First-principles data

Crystal	Symmetry	Functional	Volume [Å³/atom]
orthorhombic Ba₂In	Pnma	DFT-r2SCAN	44.7
monoclinic CsMnCrI₆	C2	r2SCAN+U	41.4